When a film of L10 NbIr(101) on cubic LaTe(100), lattice match 2 is calculated with r²SCAN+rVV10, the interfacial work of separation is 2.33 J/m2, the shortest interfacial contact distance is 2.87 Å and the contact potential difference Φ(NbIr) − Φ(LaTe) is 1.39 eV.
When Fm-3m Ir(100) on I41/amd TiO2(112) is calculated with r²SCAN+rVV10 with HSE06 band edges (remark: this method failed a lab check: a barrier's change between two metals on one substrate), the E_c − E_F at the interface is 0.402 eV and the E_F − E_v at the interface is 3.19 eV.
When a trigonal GeO2(10-10)/trigonal Er2O2Se(01-11) junction is calculated with r²SCAN+rVV10 with HSE06 band edges (remark: 4f levels left out), the E_v(GeO2) - E_v(Er2O2Se) is -3.79 eV and the E_c(GeO2) - E_c(Er2O2Se) is -1.33 eV.
When a film of cubic SrMg(110) on cubic BaS(100) is calculated with r²SCAN+rVV10, the shortest interfacial contact distance is 2.65 Å and the dipole-induced potential shift at the interface is 1.00 eV.
When a film of cubic AgBr(110) on cubic Ge(110), lattice match 2 is calculated with r²SCAN+rVV10, the interfacial work of separation is 1.10 J/m2, the shortest interfacial contact distance is 2.49 Å and the dipole-induced potential shift at the interface is 0.347 eV.
We ran r2SCAN on Bi on AlGaAs2(110) and found that its interfacial energy per unit area (γ_int) is 0.626 J/m2.
When a film of tetragonal Zr3Te(101) on orthorhombic Fe3Al2Si4(001) is calculated with r²SCAN+rVV10, the interfacial work of separation is 3.42 J/m2, the shortest interfacial contact distance is 2.45 Å and the contact potential difference Φ(Zr3Te) − Φ(Fe3Al2Si4) is -1.29 eV.
When the Ge–Si1−xGex (x = 0.59375) heterointerface on Ge(001) is calculated with HSE06 + SOC, the E_c(Si0.40625Ge0.59375) - E_c(Ge) is -0.243 eV, the E_v(Ge) - E_v(Si0.40625Ge0.59375) is 0.238 eV, the calculated energy gap of Ge is 0.716 eV and the calculated energy gap of Si0.40625Ge0.59375 is 0.710 eV.
When the Ge–CdxMg1−xS (x = 0.125) heterointerface on Ge(110) is calculated with HSE06 + SOC (remark: this method failed a lab check: barrier for electrons), the E_c(Cd0.125Mg0.875S) - E_c(Ge) is 0.350 eV.
When a TiSi2 contact to Cd2SeTe(001) is calculated with r²SCAN with HSE06 band edges (remark: this method failed a lab check: a barrier's change between two contacts on one III–V crystal; this method failed a lab check: a barrier's change between two nitrides or other such compounds on Si or Ge), the E_c − E_F at the interface is 0.164 eV and the E_F − E_v at the interface is 0.932 eV.
When a bcc Mo(110)/orthorhombic Sb2S3(100) Schottky contact, lattice match 2 is calculated with r²SCAN+rVV10 with HSE06 band edges (remark: this method failed a lab check: a barrier's change between two metals on one substrate), the E_c − E_F at the interface is 0.754 eV and the E_F − E_v at the interface is 1.03 eV.
We ran r²SCAN+rVV10 on a film of orthorhombic W2C(111) on orthorhombic RbO(011) (remark: this method failed a lab check: work of separation) and found that its interfacial work of separation is 1.53 J/m2.
When Ir(001) on a Zr-ended SrZrO3(010) substrate is calculated with r²SCAN+rVV10 (remark: this method failed a lab check: a work of adhesion's change between two substrates), the interfacial work of separation is 1.75 J/m2, the adhesion energy W_ad (capped at twice the metal's surface energy) is 1.75 J/m2 and the Young contact angle θ_Y is 120 °.
When Ni3Te2 (P21/m, no. 11) is calculated with r²SCAN+rVV10, the incompressibility is 88 GPa.
When Pnma GeSe(100) on Fm-3m RbH(110) is calculated with r²SCAN+rVV10 with HSE06 band edges, the E_v(GeSe) - E_v(RbH) is 1.59 eV and the E_c(GeSe) - E_c(RbH) is -0.985 eV.
We ran r²SCAN with hybrid band edges on a-Sc0.8Mg0.2O1.4 on 4H-SiC (remark: a learned potential made the glass; this method failed a lab check: barrier for electrons) and found that its E_c(Sc0.8Mg0.2O1.4) - E_c(4H-SiC) is 0.642 eV.
We ran r²SCAN+rVV10 on a film of cubic ScAl3(111) on cubic Fe3O4(111) and found that its interfacial work of separation is 2.47 J/m2, its shortest interfacial contact distance is 1.87 Å and its contact potential difference Φ(ScAl3) − Φ(Fe3O4) is -0.790 eV.
When Fm-3m SrF2(111) on P63/m Ba4Ta2O9(0001) is calculated with r²SCAN+rVV10, the interfacial work of separation is 0.214 J/m2, the shortest interfacial contact distance is 2.74 Å and the dipole-induced potential shift at the interface is 0.227 eV.
We ran r²SCAN+rVV10 on a film of α-Pt2Si(100) on stannite Cu2CdSnTe4(103) and found that its shortest interfacial contact distance is 2.42 Å and its dipole-induced potential shift at the interface is 0.633 eV.
We ran r²SCAN+rVV10 on Pm-3m ErMg(100) on Cmcm HfTe5(010) and found that its interfacial work of separation is 2.60 J/m2, its shortest interfacial contact distance is 2.84 Å and its contact potential difference Φ(ErMg) − Φ(HfTe5) is -1.41 eV.
We ran r²SCAN+rVV10 on F-43m AlSb(110) on Cmcm BaZnOS(110) and found that its interfacial work of separation is 1.20 J/m2, its shortest interfacial contact distance is 1.72 Å and its dipole-induced potential shift at the interface is 0.775 eV.
We ran HSE06 with r²SCAN's spin-orbit shift on a vertical CF/HfSSe heterostructure of monolayers and found that its calculated energy gap of HfSSe is 1.41 eV and its calculated energy gap of CF is 4.91 eV.
When a film of TiO2(110) [P42/mnm] on tetragonal GeO2(100), lattice match 3 is calculated with r²SCAN+rVV10, the interfacial work of separation is 0.311 J/m2, the shortest interfacial contact distance is 2.12 Å and the dipole-induced potential shift at the interface is -0.815 eV.
We ran r²SCAN+rVV10 with HSE06 band edges on a hexagonal WN(10-12)/orthorhombic BaTiO3(100) Schottky contact (remark: this method failed a lab check: a barrier's change between two metals on one substrate) and found that its E_c − E_F at the interface is 0.417 eV and its E_F − E_v at the interface is 3.10 eV.